Computed values

3R-tungsten disulfide, two-dimensional crystal, 3 layers by DFT (PBE) (remark: doubtful) → EA 3.9 eV